Computed values

compound & symmetry & system & method & remark & result \\
\hline
nitrided SiO2/Si(001) & - & O atom (bonded to 2 Si at 1.64 to 1.65 Å with an angle of 127°; 2.8 Å from the defect's centre; 1.9 Å into the amorphous SiO2 from the interface) at a Si dangling bond (backed by three Si) with added OH (charge 0; 0.1 Å into the Si from the interface) in a stack & r²SCAN ΔSCF on HSE06 geometries & atoms' shifts narrowly missed their lab check; one small model of the interface & EB(O 1s, with defect) − EB(O 1s, same atom without defect) 0.33 eV \\
amorphous In-Ga-Zn-O (In:Ga:Zn = 1:1:2) & - & O atom (neighbours Ga at 1.94 Å (which has 4 O), In at 2.10 Å (5 O), In at 2.16 Å (6 O); 1.68 Å from the defect) at an O vacancy (charge +2; the missing O was bonded to 4 In; nearest metals In at 2.3 Å, In at 2.4 Å, In at 2.4 Å, Zn at 2.8 Å and In at 3.3 Å) & r²SCAN ΔSCF & not checked against measurements; a learned potential made the glass; includes a lasting rearrangement of the glass; without the cell's charged background, about 0.2 eV higher per unit of positive charge & O 1s core-level binding energy shift relative to the O average in the defect-free film -0.04 eV \\
Ga-Zn-O in the amorphous phase (Ga:Zn at. ratio 1:5) & - & O atom (neighbours Zn at 1.95 Å (which has 3 O), Zn at 1.97 Å (4 O), Zn at 2.02 Å (4 O), Zn at 2.02 Å (4 O); 2.99 Å from the defect) at an O vacancy (charge 0; the missing O was bonded to 2 Ga and 1 Zn; nearest metals Ga at 1.5 Å, Ga at 1.5 Å, Zn at 2.1 Å, Zn at 3.0 Å and Zn at 3.4 Å) & HSE06 ΔSCF on r²SCAN geometries & not checked against measurements; a learned potential made the glass & O 1s core-level binding energy shift relative to the O average in the defect-free film 0.14 eV \\
non-crystalline Al2O3 layer over a non-crystalline SiO2 underlayer & - & O atom (bonded to 2 Si at 1.61 to 1.62 Å with an angle of 133°; 5.0 Å from the defect's centre; 1.9 Å into the amorphous SiO2 from the interface) at an O vacancy (charge 0; 3.1 Å into the amorphous SiO2 from the interface) in a stack & HSE06 ΔSCF & atoms' shifts narrowly missed their lab check; one small model of the interface & EB(O 1s, with defect) − EB(O 1s, same atom without defect) -0.09 eV \\
HfO2/Si(001) & - & O atom (bonded to 1 Si at 1.64 Å and 1 Hf at 2.07 Å with an angle of 136°; 4.1 Å from the defect's centre; 0.9 Å into the amorphous HfO2 from the interface) at a Si dangling bond (backed by two Si and one O) with added OH (charge 0; 0.4 Å into the amorphous HfO2 from the interface) in a stack & PBEsol ΔSCF on HSE06 geometries & atoms' shifts narrowly missed their lab check; one small model of the interface & O 1s core-electron binding energy shift (ΔCEBE), zeroed at the interior average of the amorphous HfO2 film without the defect 0.31 eV; O 1s initial-state shift with respect to the average binding energy in the interior of the amorphous HfO2 without the defect 0.41 eV; O 1s binding energy shift arising from final-state effects, relative to the average line inside the amorphous HfO2 in the absence of the defect -0.10 eV \\
non-crystalline HfO2 layer over a non-crystalline In3GaZn2O8 underlayer & - & O atom (bonded to 4 Hf at 2.21 to 2.32 Å; 2.9 Å from the defect's centre; 3.2 Å into the amorphous HfO2 from the interface) at an O vacancy (charge +2; 0.4 Å into the amorphous HfO2 from the interface) in a stack & r²SCAN ΔSCF on HSE06 geometries & atoms' shifts narrowly missed their lab check; one small model of the interface; includes a wider rearrangement of the stack; atoms move off their sites & EB(O 1s, with defect) − EB(O 1s, same atom without defect) 0.29 eV \\
amorphous In-Ga-Zn oxide (In:Ga:Zn = 1:2:1) & - & O atom (neighbours Ga at 1.91 Å (which has 4 O), Ga at 1.92 Å (4 O), In at 2.28 Å (5 O), In at 2.38 Å (6 O)), defect-free, quenched sample 5 & HSE06 ΔSCF on r²SCAN geometries & not checked against measurements; a learned potential made the glass & O 1s core-level binding energy shift relative to the O average in the defect-free film 0.70 eV \\
rhombohedral AlLaO3 & R-3c, no. 167 & calcium-for-lanthanum substitution, charge -1, atom: O with 2 Al at 1.89 Å, 1 Ca at 2.50 Å and 3 La at 2.65 to 2.86 Å, 2.5 Å from the defect & PBEsol ΔSCF on r²SCAN geometries & such values missed their lab check & O 1s core-level shift relative to the perfect crystal -0.21 eV \\
bare cubic TaN(100), distorted & - & O atom (bonded to C and Si, and to Ta of the surface) of intact adsorbed SiMe3(OMe), coverage 0.65 per nm² & r²SCAN ΔSCF on r²SCAN+rVV10 geometries & not checked against measurements; the thin slab distorts; the surface is metastable, as it has a lower form; the slab is probably too thin, so it may be 0.4 eV off; at best metastable, as a reacted form is lower; the hole is probably overscreened in this small cell & core-level O 1s binding-energy shift (relative to O bonded to C and Si in gaseous SiMe3(OMe), after adding the adsorbate-free surface's work function) -0.10 eV; final-state (screening) part of the O 1s shift (relative to O bonded to C and Si in gaseous SiMe3(OMe), after adding the adsorbate-free surface's work function) -2.34 eV \\
amorphous Al2O3 on amorphous InGaZnO4 & - & O atom (bonded to 1 H at 0.97 Å and 2 In at 2.15 to 2.22 Å; bonded to the added H; 6.9 Å into the amorphous InGaZnO4 from the interface) at W on Ga's site with added H (charge +4; 6.7 Å into the amorphous InGaZnO4 from the interface) in a stack & r²SCAN ΔSCF on HSE06 geometries & atoms' shifts narrowly missed their lab check; one small model of the interface; includes a wider rearrangement of the stack & EB(O 1s, with defect) − EB(O 1s, same atom without defect) 2.41 eV \\
hydroxylated anatase TiO2(001), with 4.7 terminal OH per nm² & - & O atom (in C2H5O; bonded to C, and to Ti of the surface; accepting an H bond from O) of the adsorbed product of the step OH* + EtOH → OEt* + H2O, coverage 0.78 per nm² & PBEsol ΔSCF on r²SCAN+rVV10 geometries & not checked against measurements; the real surface's full reconstruction is left out; the product may have lower forms & O 1s core-electron binding-energy shift with respect to O bonded to H and C in gaseous C2H5OH -1.93 eV \\
Si0.75Ge0.25(001) channel strained to Si with HfO2/SiO2 as gate dielectric & - & O atom (bonded to 2 Si at 1.62 Å with an angle of 147°; 3.4 Å from the defect's centre; 2.5 Å into the amorphous SiO2 from the Si0.75Ge0.25/SiO2 interface at the channel's upper face) at a Si dangling bond (backed by one Ge, one O and one Si) with added CH3 (charge 0; 0.2 Å into the amorphous SiO2 from the Si0.75Ge0.25/SiO2 interface at the channel's upper face) in a stack & HSE06 ΔSCF & atoms' shifts narrowly missed their lab check; one small model of the interface; the alloy is an ordered stand-in & O 1s CLS vs. the average BE in the interior of the defect-free a-SiO2 layer atop the channel 0.01 eV \\
amorphous In-Ga-Zn-O (In:Ga:Zn = 2:3:1) & - & hydroxyl's O at interstitial H (charge -1; with two electrons trapped on metals) & HSE06 ΔSCF on r²SCAN geometries & a learned potential made the glass; without the cell's charged background, about 0.2 eV higher per unit of positive charge; some sites may ionize in a larger cell; some sites aren't minima in HSE06; some sites include a lasting rearrangement of the glass; most sites are probably less stable than at charge +1 & avg. ΔBE(O 1s) (3 sites bonded to 3 In, vs. mean O BE of the defect-free film) 0.85 eV; ΔBE(O 1s) vs. the defect-free film's O mean, avg. of the 7 sites bonded to 1 In + 1 Ga 0.64 eV; ΔBE(O 1s) vs. the defect-free film's O mean, avg. of the 3 sites bonded to 1 In + 1 Zn 0.59 eV \\
non-crystalline Al2O3 layer over a non-crystalline InGaZn4O7 underlayer & - & added O atom (bonded to 2 Al at 1.78 to 1.84 Å and 1 In at 2.12 Å; 0.3 Å into the amorphous Al2O3 from the interface) at interstitial O (charge -2; 0.3 Å into the amorphous Al2O3 from the interface) in a stack & HSE06 ΔSCF & atoms' shifts narrowly missed their lab check; one small model of the interface; includes a wider rearrangement of the stack; atoms move off their sites & O 1s core-electron binding energy shift (ΔCEBE), zeroed at the interior average of the amorphous Al2O3 film without the defect -0.31 eV \\
amorphous Hf0.5Zr0.5O2 on amorphous SiO2 & - & O atom (bonded to 1 Si at 1.65 Å and 2 Hf at 2.09 to 2.58 Å; 3.5 Å from the defect's centre; 0.9 Å into the amorphous SiO2 from the interface) at interstitial H (charge +1; 2.0 Å into the amorphous SiO2 from the interface) in a stack & HSE06 ΔSCF & atoms' shifts narrowly missed their lab check; one small model of the interface; not converged with the cell's size & EB(O 1s, with defect) − EB(O 1s, same atom without defect) 0.35 eV \\
non-crystalline HfO2 layer over a non-crystalline InGaZnO4 underlayer & - & O atom (bonded to 2 Zn at 1.87 to 1.92 Å and 1 In at 2.03 Å; 2.5 Å from the defect's centre; 0.4 Å into the amorphous InGaZnO4 from the interface) at an O vacancy (charge +2; 2.4 Å into the amorphous InGaZnO4 from the interface) in a stack & HSE06 ΔSCF & atoms' shifts narrowly missed their lab check; one small model of the interface; includes a wider rearrangement of the stack; atoms move off their sites & EB(O 1s, with defect) − EB(O 1s, same atom without defect) 0.78 eV \\